Computed values

Task: estimate the r2SCAN result for Cd4S4SeZn (R3m).
Answer: mean atomic volume 24.8 A^3/atom

Task: estimate the rev-vdW-DF2 result for BeSe17 (P1) (remark: doubtful).
Answer: a-axis lattice constant 6.921 Å

Q: What does r2SCAN give for the (010) surface of Cd4SeTe4Zn (Cm) (8.9 Å thick film)?
A: The E_surf is 0.27 J m⁻².

Task: estimate the PBEsol+D3(BJ) result for a sheet of As2SSe2 (R-3m) (3 layers).
Answer: VBM depth below vacuum 4.97 eV

Q: What does r2SCAN give for a neutral Ir vacancy (4-fold site) in Cr2Ir3B5 (Imm2) (50-atom cell, from the pure elements)?
A: The formation energy is 3.42 eV.

Q: What does EAM (force field) give for Au6NiPd (I4/mmm)?
A: The mean atomic volume is 16.0 A^3/atom.

Q: What does PBEsol give for AtPZn2 (I-42d) (remark: doubtful)?
A: The mean electronic dielectric constant ε_∞ is 8.666 and the directionally averaged long-wavelength refractive index is 2.944.

Q: What does r2SCAN give for Al5As4N (Cm)?
A: The mean atomic volume is 19.7 A^3/atom.

Task: estimate the r2SCAN+D3(BJ) result for As3BiS6 (P2_1/m).
Answer: a-axis lattice constant 11.28 Å, lattice constant b 3.681 Å, c 11.50 Å, ρ_calc 4.596 g/cm3, mean nearest-neighbour distance 2.408 Å and conventional unit-cell parameter β 108.8 °

Q: What does PET-MAD-S 1.6 (machine-learned potential) give for LaMgPdSi2 (I-4m2)?
A: The formation enthalpy is -0.79 eV per atom.

Q: What does HSE06 give for the (100) surface of Au3Cu7 (C2/m) (19.9 Å thick film)?
A: The calculated energy band gap is 0.00 eV.

Q: What does HSE12s give for the (111) surface of Mg2C (Fm-3m) (12.5 Å film)?
A: The calculated energy band gap is 1.31 eV.

Q: What does r2SCAN give for Ba5O8SrTi (Immm) (remark: doubtful)?
A: The harmonic average of the effective mass of holes over crystal directions is 1.087 mₑ.

Task: estimate the HSE06 result for In incorporated on the Zn sublattice (In_Zn) (6-fold site) in ScZn2 (P6_3/mmc) (on 1 of 24 sublattice sites).
Answer: electronic DOS in a window of about ±0.4 eV centered on the Fermi energy 0.584 states/eV per atom

Q: What does r2SCAN give for the (100) surface of Mo2N3Ti2 (I4/mmm) (6.3 Å thick film)?
A: The E_surf is 1.84 J m⁻².

Q: What does r2SCAN give for NaLi2Lu3Rh3Sb3 (Imm2)?
A: The polycrystalline transverse sound velocity is 2.361 km/s and the Debye characteristic temperature from elastic data is 299.4 K.

Task: estimate the HSE06 result for Zr incorporated on the Hf sublattice (Zr_Hf) in HfInMg2 (P4/mmm) (on 1 of 8 sublattice sites).
Answer: electronic DOS in a window of about ±0.4 eV centered on the Fermi energy 0.367 states/eV per atom

Q: What does PBEsol give for a neutral Ga vacancy in CrGaB2O6 (R-3) (40-atom cell)?
A: The total spin moment per cell is 8.999 μB and the maximum local spin moment is 2.669 μB.

Q: What does HSE03 give for Zn2Sn2PSb3 (C2)?
A: The calculated energy band gap is 0.46 eV.

Q: What does PBEsol+D3(BJ) give for Al3Bi4H4InRb4 (P3m1)?
A: The electron effective mass is 0.04 mₑ.

Q: What does r2SCAN give for a (100) film of Mg2TaN3 (about 10 Å thick ({11-20} on the underlying hexagonal axes), with Ca for the outermost Mg)?
A: The calculated minimum direct energy gap is 2.206 eV.

Task: estimate the r2SCAN result for the (10-11) surface of Au4In2Sb (R-3m) (9.3 Å film) (remark: doubtful: the cells may differ in a second way, such as a distortion that only some of them made, so their differences needn't come from the stated change).
Answer: electronic DOS in a window of about ±0.2 eV centered on the Fermi energy 0.364 states/eV per atom

Q: What does PBEsol give for Cl2Cs2I2Sn (I4/mmm)?
A: The formation enthalpy is -1.51 eV per atom.

Q: What does HSE12 give for AlMnPS6Y3 (P1) (small pair separation) (remark: not the ground state)?
A: The calculated largest E_g near the Fermi energy is 0.712 eV, the calculated energy gap between occupied and unoccupied states is 0.473 eV, the total spin moment per cell is 8 μB and the maximum local spin moment is 4.153 μB.

Task: estimate the PBEsol result for Co3Cu4Ni (Pm).
Answer: electronic DOS in a window of about ±0.4 eV centered on the Fermi energy 0.987 states/eV per atom, spin polarization ratio near the Fermi energy -63.04 %, maximum local spin moment 1.675 μB and enthalpy of mixing ΔH_mix from the P2/m end members Co3Ni5 and Co3Cu5 16.68 meV per atom

Q: What does r2SCAN give for Zr4N (Pm-3m)?
A: The a-axis lattice constant is 4.564 Å.

Task: estimate the AK13 result for Ca7CuO12Pt2 (C2).
Answer: maximum local spin moment 0.577 μB

Task: estimate the r2SCAN+SOC result for TiW5PtAl (Pmm2).
Answer: mean atomic volume 15.6 A^3/atom

Q: What does r2SCAN+SOC give for a neutral Ag vacancy (4-fold site) in CsAgCl3 (I4/mmm) (40-atom cell, from the pure elements) (remark: doubtful: it includes the strain energy of another functional's geometry)?
A: The formation energy is 1.84 eV.

Task: estimate the r2SCAN result for a neutral native Bi interstitial (Bi_i) in Au3Bi2KRb2 (R-3m) (32-atom supercell, referenced to the pure elements) (remark: doubtful).
Answer: formation energy 1.55 eV

Task: estimate the optB88-vdW result for the (100) surface of PtTa8 (I4/mmm) (19.2 Å thick film).
Answer: electronic DOS in a window of about ±0.2 eV centered on the Fermi energy 0.879 states/eV per atom

Task: estimate the rSCAN result for the (100) surface of RhAsP (P21) (16.2 Å film).
Answer: VBM depth below vacuum 5.35 eV